First-principles data

Compound & Space group & Case & Theory & Mean atomic volume [Å3/atom] \\
\hline
ZrTiSiGe & Pmm2 & - & PET-OMat-S (machine-learned potential) & 17.2 \\
In$_{5}$P$_{3}$As$_{2}$ & #8 & -1.5% uniaxial strain along [001] & GFN1-xTB (tight binding) & 27.0 \\